First-principles data

single Mo adatom on a 1-ML pseudomorphic Al overlayer on Ru(0001); RPBE (remark: not checked against measurements; functionals disagree on its spin; the added element's arrangement is assumed); E$_a$ for hopping along the fast-diffusion direction 0.183 eV
individual Cu ad-atom on Cu(111) whose topmost layer has one in four atoms replaced by Ge; DFT (PBEsol) (remark: not checked against measurements; the added element's arrangement is assumed); E$_a$ for hopping along the fast-diffusion direction 0.124 eV